At the transition-state theory on rev-vdW-DF2//r2SCAN+rVV10 level, the reaction [C3H8Si]H* + RuO4 → [C3H8Si]ORuO2(OH)* at a full inhibitor layer of (dimethylamino)trimethylsilane (bound by SiMe3(NMe2) + H* → SiC3H9* + C2H7N; 2.8 per nm²) on amorphous SiO2 with 4.1 OH per nm² (1.45 nm² cell, gas at 10 Pa) (remark: not checked against measurements; an unconfirmed saddle; one patch of a glass that a learned potential made; the slab has a lower form; with estimated vibrations) shows an activation energy of the reaction from the adsorbed state, from the local Arrhenius slope at 250 °C of 0.95 eV, a log10 of the rate constant from the adsorbed state in s⁻¹ at 250 °C of 2.8, a base-10 logarithm of the reverse rate coefficient in s⁻¹ at 250 °C of 0.9 and a log10 of the forward turnover frequency in s⁻¹ at 250 °C, neglecting the reverse reaction of -7.6.
According to DD-PBE0 on HSE06 geometries, nitrogen on the oxygen site (N_O) in rutile stannic oxide (P4_2/mnm, #136) (charge 0, spin 1/2, about C2v symmetry, nucleus: Sn with 5 O at 2.05 to 2.08 Å and 1 N at 2.11 Å, 2.11 Å from the atom with the most spin, mean of 2 alike) has a local spin population from Voronoi analysis of -0.005 electrons.
At the PBE0-D3(BJ) on r2SCAN+rVV10 geometries level, one HCl molecule in sp²-bonded amorphous BN (energetically preferred site in one glass model, centered 2.63 Å from the nearest atom of the unperturbed network, closest approach H–N at 1.47 Å) (remark: not checked against measurements; the glass is a bond-switching model; for the intact gas, which may also react with the glass) shows a solution energy (relative to the free gas, negative if bound) of -0.04 eV.
According to transition-state theory on optB88-vdW//r2SCAN+rVV10, the reaction Ru(tmm)(CO)3 → Ru(tmm)(CO)2* + CO (Ru(tmm)(CO)3 = tricarbonyl(trimethylenemethane)ruthenium) at a full inhibitor layer of (dimethylamino)trimethylsilane (bound by SiMe3(NMe2) + H* → SiC3H9* + C2H7N; 2.8 per nm²) on Cu2O(100) with 5.6 bridging OH per nm² (a model of copper's native oxide) (1.43 nm² cell, gas at 10 Pa) (remark: not checked against measurements; from a constrained structure, not a true saddle; with estimated vibrations) has a log10 of the rate constant from the adsorbed state in s⁻¹ at 250 °C of -24.8.
According to PBEsol on HSE06 geometries, a vacancy–fluorine defect pair (v_N–F_O) in sinoite (disilicon dinitride oxide) (charge +1, spin 1/2, about C1 symmetry, nucleus: O with 2 Si at 1.61 to 1.63 Å, 1.61 Å from the atom with the most spin) (remark: this charge is never the stable one) has an a_iso(¹⁷O) of -19.1 MHz, an anisotropic ¹⁷O hyperfine coupling constant b (A∥ = a + 2b) of -6.25 MHz, a ¹⁷O quadrupole coupling constant of -4.93 MHz and a local spin population from Voronoi analysis of 0.039 electrons.
At the harmonic transition-state theory on r2SCAN+rVV10//rev-vdW-DF2 level, H loss from cyclo[CH2CH2CH2CH2CH]* to the surface, giving cyclo[CH2CH2CH2CHCH]* + H*, on Ru(10-11) (remark: the same calculation in rev-vdW-DF2 missed its lab check on barriers) shows a log10 of the forward rate constant in s⁻¹ at 200 °C of 12.5, a log10 of the forward rate constant in s⁻¹ at 300 °C of 12.7, a log10 of the forward rate constant in s⁻¹ at 400 °C of 12.8 and a log10 of the reverse rate constant in s⁻¹ at 300 °C, per site at unit coverages of 6.0.
At the transition-state theory on r2SCAN+rVV10 level, the reaction SiMe3(NMe2) → C5H14NSi* + H* (by C-H scission; SiMe3(NMe2) = (dimethylamino)trimethylsilane) on clean (001) surface of C54-TiSi2 (surface cell area 1.57 nm², p = 10 Pa) (remark: this method missed its lab check on sticking probabilities; assumes that the H is carried off; includes a rearrangement of the surface; other bonds change too; the slab has a lower form) shows a log₁₀ of the net reaction rate per surface site (s⁻¹) at 150 °C, side reactions ignored of 1.2, a log₁₀ of the net reaction rate per surface site (s⁻¹) at 250 °C, side reactions ignored of 0.4, a log₁₀ of the net reaction rate per surface site (s⁻¹) at 350 °C, side reactions ignored of 0.0 and a log₁₀ of the net reaction rate per surface site (s⁻¹) at 450 °C, side reactions ignored of -0.4.
According to rev-vdW-DF2, SiH2Cl/CoSi2(110) with mixed Co/Si termination has a net QTAIM charge on the adsorbate of -0.08 e, a ΔΦ (after minus before adsorption) at one adsorbate per 1.21 nm² of -0.04 eV and a maximum harmonic vibrational wavenumber of the adsorbate of 2165 cm^-1.
According to PBEsol, Hf0.5Zr0.5O2:(Sc,Ta) in the polar Pca2₁ phase, on 12.5% and 12.5% of cation sites respectively (zero stress, one Hf12Zr12Sc4Ta4O64 special quasirandom structure (SQS)) has a one third of the trace of the static dielectric tensor at fixed strain of 25.1, an ε_a at fixed strain (static, long axis) of 22.2, a low-frequency dielectric constant along [010], clamped cell of 27.6 and a polar-axis (c) static dielectric constant, strain-clamped of 25.4.
At the PBEsol on rescaled r2SCAN geometries level, a freestanding (100) thin film (t = 1.16 nm) of tantalum monophosphide (I4_1md, #109) (7 atomic layers thick, [010] transport direction, T = 300 K) (remark: not checked against measurements) shows a ballistic-limit G/W (chemical potential shift Δμ = -0.2 eV) of 4.59 G₀/nm, a ballistic-limit G/W (chemical potential shift Δμ = -0.1 eV) of 4.21 G₀/nm, a ballistic-limit G/W (chemical potential shift Δμ = +0.1 eV) of 3.68 G₀/nm and a ballistic-limit G/W (chemical potential shift Δμ = +0.2 eV) of 3.23 G₀/nm.
At the harmonic transition-state theory on RPBE//rev-vdW-DF2 level, the fragmentation of surface-bound CH2NH2 into surface-bound CH2 and NH2 on the (001) face of beta-Mo2N terminated by molybdenum and nitrogen (remark: the program warned about an electronic state) shows a log10 of the forward rate constant in s⁻¹ at 200 °C of 0.9, a log10 of the forward rate constant in s⁻¹ at 300 °C of 3.1, a log10 of the forward rate constant in s⁻¹ at 400 °C of 4.6 and a log10 of the reverse rate constant in s⁻¹ at 300 °C, per site at unit coverages of -1.4.
According to detailed balance with unit sticking on optB88-vdW//rev-vdW-DF2, SiH2Cl2(ads) on Cu(111) (remark: the same calculation in rev-vdW-DF2 missed its lab check on binding energies) has a log10 of the desorption rate constant in s⁻¹ at 200 °C of 12.7, a log10 of the desorption rate constant in s⁻¹ at 300 °C of 13.3 and a log10 of the desorption rate constant in s⁻¹ at 400 °C of 13.7.
At the r2SCAN+rVV10 level, Ge:Hf0.5Zr0.5O2 in the antipolar Pbca phase, 3.12 cation% Ge (zero stress, one Zr16Hf15GeO64 special quasirandom structure (SQS)) (remark: not checked against measurements) shows a total energy difference with respect to the polar Pca2_1 polymorph of -3.1 meV per formula unit.
According to rev-vdW-DF2, CHNH adsorbed on Co/Si-terminated CoSi(100) has a net QTAIM charge on the adsorbate of -0.66 e, a ΔΦ (after minus before adsorption) at one adsorbate per 1.17 nm² of -0.53 eV and a maximum harmonic vibrational wavenumber of the adsorbate of 3366 cm^-1.
At the B2GP-PLYP-D3(BJ)//ωB97X-D3(BJ) level, the gas-phase dissociative ionization e⁻ + GeHMe → GeH + CH3⁺ + 2 e⁻ (remark: not checked against measurements) shows a thermodynamic threshold energy at 0 K of 12.42 eV.
According to optB88-vdW//rev-vdW-DF2, MoO2Br2 on the (110) surface of molybdenum precovered with 10.7 NH species per nm² (surface cell area 1.12 nm²) (remark: the same calculation in rev-vdW-DF2 missed its lab check on clean surfaces; the layer rearranges into a higher form than its reference, and a lower one may exist) has a chemisorption or physisorption energy (negative if bound) of -2.88 eV.
According to ωB97X-D3(BJ), gaseous MnBr(CO)3⁻ (doublet, anion of: bromotricarbonylmanganese) has a largest C–Mn–C bond angle of 100 degrees.
At the r²SCAN level, an O atom (bonded to 2 In and 1 Zn; to 2 In and 2 Zn without the defect; 2.53 Å from the defect) at interstitial H (charge -1; as H on metal; nearest metals Ga at 1.6 Å, Zn at 1.7 Å, In at 2.9 Å, Zn at 3.0 Å and Zn at 3.5 Å) in amorphous InGaZnO4 (remark: such values missed their lab check; a learned potential made the glass; usually not the lowest form at this charge; includes a lasting rearrangement of the glass) shows a ¹⁷O quadrupole coupling constant (C_Q) of 3.98 MHz and an EFG asymmetry parameter η of 0.28.
At the r²SCAN level, an O atom (bonded to 1 In and 3 Ga; to 3 Ga without the defect; 2.65 Å from the defect) at an O vacancy (charge 0; the missing O was bonded to 2 In and 1 Ga; nearest metals In at 1.6 Å, Ga at 1.9 Å, In at 2.0 Å, Ga at 3.2 Å and Ga at 3.2 Å) in amorphous oxide with a metal composition of In:Ga:Zn = 1:3:2 (remark: such values missed their lab check; a learned potential made the glass) shows a ¹⁷O quadrupole coupling constant (C_Q) of 3.92 MHz and an EFG asymmetry parameter η of 0.50.
According to transition-state theory on r2SCAN+rVV10, the reaction Mg-O + HF → Mg-F + H-O of one molecule with one Mg-O bond in a-MgSiO3 (at one 3.05 Å bond picked as typical, with the attacked Mg bonded to 5 O, and the leaving O to 2 Si at angles of 77° and 149° to the bond) (remark: not checked against measurements; a learned potential made the glass; other bonds change too; the search is unsure in glasses with a metal; the attacked bond doesn't fully break; no tunnelling or back reaction) has a log10(k/s⁻¹) at 400 °C, with the molecule already next to the bond of 5.0 and a log10(k/s⁻¹) at 900 °C, with the molecule already next to the bond of 8.5.
According to harmonic transition-state theory on rev-vdW-DF2, the reaction H2O* + O* → 2 OH* on Si-terminated Mo3Si(110) (remark: this method missed its lab check on barriers) has a log10 of the reverse rate constant in s⁻¹ at 300 °C, per site at unit coverages of 9.1.
At the r²SCAN level, an O atom (bonded to 3 Ga; 3.06 Å from the defect) at interstitial H (charge -1; as a hydroxyl; nearest metals Ga at 2.4 Å, Ga at 2.6 Å, Ga at 2.7 Å, Ga at 2.8 Å and Ga at 2.9 Å) in amorphous Ga2O3 (remark: such values missed their lab check; a learned potential made the glass; metals trap two of the electrons, and in HSE06 such forms are almost never as stable as charge +1; includes a lasting rearrangement of the glass) shows a ¹⁷O quadrupole coupling constant (C_Q) of 6.13 MHz and an EFG asymmetry parameter η of 0.39.
According to r2SCAN+rVV10, the reaction Mo(CO)6 → Mo(CO)5* + CO at a full inhibitor layer of methanethiol (bound by MeSH + OH* → CH3S* + H2O; 4.5 per nm²) on amorphous Al2O3 with 7.2×10¹⁴ OH/cm² (1.11 nm² supercell) (remark: not checked against measurements; from a constrained structure, not a true saddle; one patch of a glass that a learned potential made; the slab has a lower form) has an E_TS relative to the separated reactants of 2.21 eV and a barrier height measured from the adsorbed state of 2.90 eV.
At the DD-PBE0 on r2SCAN geometries level, Mo interstitial in a-Si2N2O (in the 0 charge state, mean over the most stable site of each cell) (remark: not checked against measurements; a learned potential made the glass; the guest binds to a flaw of the glass in some cells; the glass settled further in some cells) shows an insertion energy relative to an isolated Mo atom of -2.63 eV.